Computed values

With r2SCAN+SOC, we obtain for GaPt$_6$Ge in I$\bar{4}$2m, #121 (+1.6% biaxial strain in the (001) plane, other dimensions held) a DOS near E$_F$ (about ±0.2 eV) of 0.556 states/eV per atom.

Calculations on In$_2$Au$_4$La in I4/mmm, #139 with PBEsol yield a DOS near E$_F$ (about ±0.2 eV) of 0.305 states/eV per atom.

With optB86b-vdW, we obtain for Ta2Se3 in P21/m (+3% biaxial strain in the (001) plane) a DOS near E$_F$ (about ±0.2 eV) of 0.439 states/eV per atom.

Calculations on MoCo2B4 in Immm with LDA yield a DOS near E$_F$ (about ±0.2 eV) of 0.256 states/eV per atom.

With LDA, we obtain for AlNb$_2$C MAX phase in P6$_3$/mmc, #194 a DOS near E$_F$ (about ±0.2 eV) of 0.403 states/eV per atom.

With PBEsol, we obtain for Cu$_2$BaSi in Pmmn, #59 (on the lattice of BaNi2Si) a DOS near E$_F$ (about ±0.2 eV) of 0.465 states/eV per atom.

With r²SCAN, we obtain for Pb$_2$Co$_2$Ir$_2$FeMn in P$\bar{4}$m2, #115 a DOS near E$_F$ (about ±0.2 eV) of 0.208 states/eV per atom, a spin polarization near E$_F$ of 84.29 % and a highest spin magnetic moment among all atomic sites of 3.888 μB.

Calculations on PdYbAs in P$\bar{6}$2m, #189 (at 4 GPa) with r²SCAN (remark: doubtful: the pseudopotential, basis or grid may have caused an error) yield a DOS near E$_F$ (about ±0.2 eV) of 0.474 states/eV per atom.

Calculations on AuNb$_2$ in I4/mcm, #140 with PBEsol yield a DOS near E$_F$ (about ±0.2 eV) of 0.909 states/eV per atom.

With PBEsol, we obtain for ordered Zr$_{0.8}$Ti$_{0.2}$Mg in P4/mmm, #123 a DOS near E$_F$ (about ±0.2 eV) of 0.683 states/eV per atom.

With r²SCAN, we obtain for BiRuO3 in Pm-3m a DOS near E$_F$ (about ±0.2 eV) of 0.582 states/eV per atom, a spin polarization near E$_F$ of -73.60 % and a highest spin magnetic moment among all atomic sites of 0.864 μB.

With WC, we obtain for IrCoGa2 in P4/mmm a DOS near E$_F$ (about ±0.2 eV) of 0.409 states/eV per atom, a Fermi velocity averaged over the Fermi surface of 3.737 10⁵ m/s, a spin polarization near E$_F$ of 14.73 % and a highest spin magnetic moment among all atomic sites of 0.348 μB.

With HSE12s, we obtain for Hf$_4$Si$_2$CN in P$\bar{3}$m1, #164 a DOS near E$_F$ (about ±0.2 eV) of 0.293 states/eV per atom, an isotropic shear modulus μ (Hill approximation) of 116.1 GPa, a Young's modulus E in the Hill approximation of 287.9 GPa, a stiffness matrix element C11 of 301.0 GPa, a stiffness matrix element C12 of 104.6 GPa and a stiffness matrix element C13 of 129.0 GPa.

Calculations on W in Im-3m with vdW-DF2 yield a DOS near E$_F$ (about ±0.2 eV) of 0.494 states/eV per atom, a Fermi velocity averaged over the Fermi surface of 7.605 10⁵ m/s and an energy relative to the Pm$\bar{3}$n phase of -90.06 meV atom⁻¹.

Calculations on NiMo$_2$Ta in R$\bar{3}$m, #166 with PBEsol yield a DOS near E$_F$ (about ±0.2 eV) of 0.920 states/eV per atom and a Fermi velocity averaged over the Fermi surface of 3.981 10⁵ m/s.

Calculations on V$_2$OF$_5$ in C2, #5 (-1.2% biaxial strain in the (001) plane) with r²SCAN (remark: doubtful: the cells may be in different spin or electronic states, so their differences needn't come from the stated change) yield a DOS near E$_F$ (about ±0.2 eV) of 0.303 states/eV per atom, an E(ε) − E(0) of -1.366 meV atom⁻¹ and an average in-plane stress (tensile positive) of -0.333 GPa.

With PBEsol, we obtain for PbCo$_2$Mn in Fm$\bar{3}$m, #225 (-0.75% uniaxial strain along [001]) a DOS near E$_F$ (about ±0.2 eV) of 0.400 states/eV per atom, a Fermi velocity averaged over the Fermi surface of 4.968 10⁵ m/s, a highest spin magnetic moment among all atomic sites of 3.184 μB, an E(ε) − E(0) of 0.258 meV atom⁻¹ and a longitudinal stress in uniaxial tension (+) or compression (−) of -0.830 GPa.

Calculations on D019 InNi$_3$ (at 8 GPa) with r2SCAN+rVV10 yield a DOS near E$_F$ (about ±0.2 eV) of 0.823 states/eV per atom, a spin polarization near E$_F$ of -62.60 % and a highest spin magnetic moment among all atomic sites of 0.314 μB.

With LDA, we obtain for RuCo$_2$IrSi$_4$ in Pmmm, #47 a DOS near E$_F$ (about ±0.2 eV) of 0.485 states/eV per atom.

Calculations on Al$_4$CuIr$_2$ in R$\bar{3}$m, #166 (+1.5% biaxial strain in the (0001) plane) with optB88-vdW yield a DOS near E$_F$ (about ±0.2 eV) of 0.244 states/eV per atom.

Calculations on AuCoBa$_4$ in C2/m, #12 (on the lattice of Ba4PtAu) with LDA (remark: doubtful: the average over energy may be far from the value at the Fermi level itself, and can even change the other way) yield a DOS near E$_F$ (about ±0.2 eV) of 0.644 states/eV per atom.

Calculations on Sc$_4$NO$_3$ in Pm$\bar{3}$m, #221 with PBEsol yield a DOS near E$_F$ (about ±0.2 eV) of 0.328 states/eV per atom, an isotropic shear modulus μ (Hill approximation) of 134.7 GPa, a Young's modulus E in the Hill approximation of 330.4 GPa, a stiffness matrix element C11 of 431.1 GPa, a stiffness matrix element C12 of 86.63 GPa and a stiffness matrix element C44 of 114.2 GPa.

Calculations on Hg$_3$Ir$_2$Sc$_3$ in P$\bar{6}$2m, #189 with PBEsol yield a DOS near E$_F$ (about ±0.2 eV) of 0.658 states/eV per atom, an isotropic shear modulus μ (Hill approximation) of 45.14 GPa, a Young's modulus E in the Hill approximation of 119.9 GPa, a stiffness matrix element C11 of 182.1 GPa, a stiffness matrix element C12 of 104.0 GPa and a stiffness matrix element C13 of 76.06 GPa.

Calculations on Ir$_3$Ta$_3$Ge$_2$Si in P$\bar{6}$2m, #189 with r2SCAN-L (remark: doubtful: the average over energy may be far from the value at the Fermi level itself, and can even change the other way) yield a DOS near E$_F$ (about ±0.2 eV) of 0.822 states/eV per atom.

Calculations on rock-salt lanthanum monosulfide with r²SCAN yield a DOS near E$_F$ (about ±0.2 eV) of 0.563 states/eV per atom, a Fermi velocity averaged over the Fermi surface of 7.121 10⁵ m/s, an isotropic shear modulus μ (Hill approximation) of 42.40 GPa, a Young's modulus E in the Hill approximation of 109.0 GPa, a stiffness matrix element C11 of 202.2 GPa and a stiffness matrix element C12 of 25.68 GPa.

With PBEsol, we obtain for C15 Mn$_2$Zr a DOS near E$_F$ (about ±0.2 eV) of 1.094 states/eV per atom and a spin polarization near E$_F$ of 36.40 %.

Calculations on Cu2AuIn in P4/mmm with HSE06 yield a DOS near E$_F$ (about ±0.2 eV) of 0.214 states/eV per atom and a Fermi velocity averaged over the Fermi surface of 14.86 10⁵ m/s.

Calculations on V2PdAg in P4/mmm with r²SCAN yield a DOS near E$_F$ (about ±0.2 eV) of 0.941 states/eV per atom, a Fermi velocity averaged over the Fermi surface of 3.029 10⁵ m/s, an isotropic shear modulus μ (Hill approximation) of 76.27 GPa, a Young's modulus E in the Hill approximation of 201.2 GPa, a stiffness matrix element C11 of 238.8 GPa and a stiffness matrix element C12 of 193.8 GPa.

With r2SCAN-L, we obtain for hexagonal Pd$_2$Ge in P$\bar{6}$2m, #189 a DOS near E$_F$ (about ±0.2 eV) of 0.231 states/eV per atom.

With mBEEF, we obtain for manganese(III) sulfide (Mn$_2$S$_3$) in R$\bar{3}$c, #167 (at 6 GPa) a DOS near E$_F$ (about ±0.2 eV) of 0.420 states/eV per atom and a highest spin magnetic moment among all atomic sites of 2.446 μB.

Calculations on Cu$_5$Ta in P$\bar{6}$2m, #189 with MS-B86bl yield a DOS near E$_F$ (about ±0.2 eV) of 0.423 states/eV per atom.

Calculations on an isolated sheet of ordered GeS$_{1.5}$Te$_{0.5}$ with HSE06 yield a DOS near E$_F$ (about ±0.2 eV) of 0.171 states/eV per atom.